Calculated properties

Task: estimate the r2SCAN result for the (010) surface of Be2 Te3 Zn1 (space group Cc, monoclinic) (ZnBeTe-terminated, with Te beneath, from the bulk band edges).
Answer: ionization potential 5.39 eV

Q: What does r2SCAN+rVV10 give for the (001) surface of botallackite (Cu2(OH)3Cl) (Cl-terminated, with H beneath, from the bulk band edges)?
A: The ionization potential is 5.68 eV.